First-principles data

DFT (r2SCAN) gives a sheet of SnPtTe4 an electron affinity of 4.80 eV.
PW91 gives Sr2NbSnO6 [P4/mmm] a volume of 14.2 Å³/atom.